Calculated properties

Rb3PbF7 [Cm]; r2SCAN; electron density-of-states effective mass 1.1 m₀; effective density of states for electrons at room temperature 3.1e+19 per cm³; energy separation between the two lowest conduction bands 4.01 eV; mh* 20 m₀; effective hole mass for density of states calculations 18 m₀; Nv at room temperature 1.9e+21 per cm³
Rb2CaGeBr6 [Fm-3m, cubic]; r²SCAN+rVV10; electron density-of-states effective mass 1.2 m₀; effective density of states for electrons at room temperature 3.2e+19 per cm³; energy separation between the two lowest conduction bands 0.47 eV; mh* 1.5 m₀; effective hole mass for density of states calculations 4.1 m₀; Nv at room temperature 2.1e+20 per cm³
MnAlPaO5 [C2/c, monoclinic]; r²SCAN+U; electron density-of-states effective mass 34 m₀; effective density of states for electrons at room temperature 5e+21 per cm³; splitting between the lowest CB and the next like-spin CB 0.01 eV; mh* 2.3 m₀; effective hole mass for density of states calculations 3.4 m₀; Nv at room temperature 1.6e+20 per cm³
HgCd2SeS2 [Cmc21, orthorhombic]; r²SCAN+rVV10; electron density-of-states effective mass 0.097 m₀; effective density of states for electrons at room temperature 7.6e+17 per cm³; energy separation between the two lowest conduction bands 1.44 eV; mh* 1.0 m₀; effective hole mass for density of states calculations 1.4 m₀; Nv at room temperature 4.2e+19 per cm³
Ba2Ca(BO3)2 [R-3m, rhombohedral]; r2SCAN; electron density-of-states effective mass 0.58 m₀; effective density of states for electrons at room temperature 1.1e+19 per cm³; energy separation between the two lowest conduction bands 0.22 eV; mh* 1.8 m₀; effective hole mass for density of states calculations 2.2 m₀; Nv at room temperature 8e+19 per cm³
CsSrAsBr6 [P312, trigonal]; r²SCAN+rVV10; electron density-of-states effective mass 2.6 m₀; effective density of states for electrons at room temperature 1e+20 per cm³; energy separation between the two lowest conduction bands 0.17 eV; mh* 15 m₀; effective hole mass for density of states calculations 16 m₀; Nv at room temperature 1.6e+21 per cm³
CsUO3Cl [P21/m, monoclinic]; r2SCAN; electron density-of-states effective mass 19 m₀; effective density of states for electrons at room temperature 2.1e+21 per cm³; energy separation between the two lowest conduction bands 0.00 eV; mh* 6.6 m₀; effective hole mass for density of states calculations 7.6 m₀; Nv at room temperature 5.3e+20 per cm³
CaGe3S4 [Cmcm]; r2SCAN; electron density-of-states effective mass 0.47 m₀; effective density of states for electrons at room temperature 8.1e+18 per cm³; energy separation between the two lowest conduction bands 0.13 eV; mh* 0.19 m₀; effective hole mass for density of states calculations 0.27 m₀; Nv at room temperature 3.5e+18 per cm³
NdP5 [P21/m, monoclinic]; r2SCAN; electron density-of-states effective mass 0.60 m₀; effective density of states for electrons at room temperature 1.2e+19 per cm³; energy separation between the two lowest conduction bands 0.71 eV; mh* 0.71 m₀; effective hole mass for density of states calculations 0.82 m₀; Nv at room temperature 1.9e+19 per cm³
CoRuO4 [P21/c, monoclinic]; r²SCAN+U; electron density-of-states effective mass 8.7 m₀; effective density of states for electrons at room temperature 6.5e+20 per cm³; splitting between the lowest CB and the next like-spin CB 0.13 eV; mh* 2.8 m₀; effective hole mass for density of states calculations 6.7 m₀; Nv at room temperature 4.3e+20 per cm³
Li2BaSnS4 [I-42m]; r2SCAN; electron density-of-states effective mass 0.61 m₀; effective density of states for electrons at room temperature 1.2e+19 per cm³; energy separation between the two lowest conduction bands 1.57 eV; mh* 1.1 m₀; effective hole mass for density of states calculations 1.1 m₀; Nv at room temperature 2.8e+19 per cm³
NaBaPdH3 [P63/mmc]; r2SCAN; electron density-of-states effective mass 2.2 m₀; effective density of states for electrons at room temperature 8e+19 per cm³; energy separation between the two lowest conduction bands 0.00 eV; mh* 0.90 m₀; effective hole mass for density of states calculations 1.9 m₀; Nv at room temperature 6.6e+19 per cm³
K3MnIn3Br8 [R-3m]; r²SCAN+U+rVV10; electron density-of-states effective mass 0.55 m₀; effective density of states for electrons at room temperature 1e+19 per cm³; splitting between the lowest CB and the next like-spin CB 0.37 eV; separation between the spin-up and spin-down conduction band minima 0.04 eV; mh* 1.8 m₀; effective hole mass for density of states calculations 4.9 m₀
Cs4InBr5 [I4, tetragonal]; r²SCAN+rVV10; electron density-of-states effective mass 3.6 m₀; effective density of states for electrons at room temperature 1.7e+20 per cm³; energy separation between the two lowest conduction bands 0.40 eV; mh* 1.8 m₀; effective hole mass for density of states calculations 5.1 m₀; Nv at room temperature 2.9e+20 per cm³
Sc(NH3)2Br3 [P-1, triclinic]; r²SCAN+rVV10; electron density-of-states effective mass 5.1 m₀; effective density of states for electrons at room temperature 2.9e+20 per cm³; energy separation between the two lowest conduction bands 0.00 eV; mh* 5.3 m₀; effective hole mass for density of states calculations 8.8 m₀; Nv at room temperature 6.5e+20 per cm³
Sr4N2IBr [R-3m]; r²SCAN+rVV10; electron density-of-states effective mass 1.2 m₀; effective density of states for electrons at room temperature 3.5e+19 per cm³; energy separation between the two lowest conduction bands 0.43 eV; mh* 13 m₀; effective hole mass for density of states calculations 25 m₀; Nv at room temperature 3.1e+21 per cm³
PtSnTe [P213, cubic]; r2SCAN; electron density-of-states effective mass 1.8 m₀; effective density of states for electrons at room temperature 6.1e+19 per cm³; energy separation between the two lowest conduction bands 0.00 eV; mh* 0.23 m₀; effective hole mass for density of states calculations 1.5 m₀; Nv at room temperature 4.4e+19 per cm³
BaAgCd2F8 [P-1, triclinic]; r2SCAN; electron density-of-states effective mass 13 m₀; effective density of states for electrons at room temperature 1.2e+21 per cm³; splitting between the lowest CB and the next like-spin CB 1.99 eV; mh* 47 m₀; effective hole mass for density of states calculations 18 m₀; Nv at room temperature 2e+21 per cm³
Rb6SnCl8 [R-3, rhombohedral]; r²SCAN+rVV10; electron density-of-states effective mass 6.4 m₀; effective density of states for electrons at room temperature 4e+20 per cm³; energy separation between the two lowest conduction bands 0.06 eV; mh* 23 m₀; effective hole mass for density of states calculations 9.5 m₀; Nv at room temperature 7.4e+20 per cm³
C20H14Br2 [P21/c, monoclinic]; r²SCAN+rVV10; electron density-of-states effective mass 11 m₀; effective density of states for electrons at room temperature 8.9e+20 per cm³; energy separation between the two lowest conduction bands 0.00 eV; mh* 2.9 m₀; effective hole mass for density of states calculations 4.6 m₀; Nv at room temperature 2.5e+20 per cm³
CaSc2SiN4 [Cmcm, orthorhombic]; r2SCAN; electron density-of-states effective mass 0.53 m₀; effective density of states for electrons at room temperature 9.7e+18 per cm³; energy separation between the two lowest conduction bands 0.48 eV; mh* 0.73 m₀; effective hole mass for density of states calculations 0.82 m₀; Nv at room temperature 1.9e+19 per cm³
K6H2Cl3F [C2/m, monoclinic]; r²SCAN+rVV10; electron density-of-states effective mass 1.5 m₀; effective density of states for electrons at room temperature 4.6e+19 per cm³; energy separation between the two lowest conduction bands 0.01 eV; mh* 9.9 m₀; effective hole mass for density of states calculations 14 m₀; Nv at room temperature 1.3e+21 per cm³
ordered LiIn0.5Al0.5F3 [Imm2, orthorhombic]; r2SCAN; electron density-of-states effective mass 1.8 m₀; effective density of states for electrons at room temperature 5.9e+19 per cm³; energy separation between the two lowest conduction bands 1.71 eV; mh* 2.1 m₀; effective hole mass for density of states calculations 8.1 m₀; Nv at room temperature 5.8e+20 per cm³
Na2Rh2US6 [C2/m, monoclinic]; r2SCAN; electron density-of-states effective mass 2.2 m₀; effective density of states for electrons at room temperature 8.2e+19 per cm³; splitting between the lowest CB and the next like-spin CB 0.31 eV; mh* 17 m₀; effective hole mass for density of states calculations 14 m₀; Nv at room temperature 1.3e+21 per cm³
KCrAs2OSe6 [C2, monoclinic]; r²SCAN+rVV10; electron density-of-states effective mass 1.3 m₀; effective density of states for electrons at room temperature 3.7e+19 per cm³; splitting between the lowest CB and the next like-spin CB 0.07 eV; mh* 3.3 m₀; effective hole mass for density of states calculations 3.4 m₀; Nv at room temperature 1.6e+20 per cm³
Na2Sr3Br8 [C2/m, monoclinic]; r²SCAN+rVV10; electron density-of-states effective mass 0.36 m₀; effective density of states for electrons at room temperature 5.5e+18 per cm³; energy separation between the two lowest conduction bands 0.51 eV; mh* 2.9 m₀; effective hole mass for density of states calculations 3.8 m₀; Nv at room temperature 1.8e+20 per cm³
TlY3O6 [R-3, rhombohedral]; r2SCAN; electron density-of-states effective mass 0.59 m₀; effective density of states for electrons at room temperature 1.1e+19 per cm³; energy separation between the two lowest conduction bands 1.22 eV; mh* 3.2 m₀; effective hole mass for density of states calculations 8.5 m₀; Nv at room temperature 6.2e+20 per cm³
Rb3Li2UCl9 [P-3m1, trigonal]; r²SCAN+U; electron density-of-states effective mass 7.5 m₀; effective density of states for electrons at room temperature 5.1e+20 per cm³; splitting between the lowest CB and the next like-spin CB 0.00 eV; separation between the spin-up and spin-down conduction band minima 0.93 eV; mh* 16 m₀; effective hole mass for density of states calculations 5.2 m₀
C12H9N3O2S [P-1]; r²SCAN+rVV10; electron density-of-states effective mass 8.3 m₀; effective density of states for electrons at room temperature 6e+20 per cm³; energy separation between the two lowest conduction bands 0.11 eV; mh* 21 m₀; effective hole mass for density of states calculations 15 m₀; Nv at room temperature 1.4e+21 per cm³
magnesium manganite [I41/a, tetragonal]; r²SCAN+U; electron density-of-states effective mass 2.7 m₀; effective density of states for electrons at room temperature 1.1e+20 per cm³; splitting between the lowest CB and the next like-spin CB 0.22 eV; mh* 2.5 m₀; effective hole mass for density of states calculations 9.5 m₀; Nv at room temperature 7.4e+20 per cm³
Cs2CeBr4Cl2 [C2/m, monoclinic]; r²SCAN+rVV10; electron density-of-states effective mass 37 m₀; effective density of states for electrons at room temperature 5.6e+21 per cm³; energy separation between the two lowest conduction bands 0.16 eV; mh* 2.9 m₀; effective hole mass for density of states calculations 5.4 m₀; Nv at room temperature 3.2e+20 per cm³
Ra6ThO8 [Fm-3m, cubic]; r2SCAN; electron density-of-states effective mass 0.48 m₀; effective density of states for electrons at room temperature 8.3e+18 per cm³; energy separation between the two lowest conduction bands 0.34 eV; mh* 1.1 m₀; effective hole mass for density of states calculations 3.5 m₀; Nv at room temperature 1.6e+20 per cm³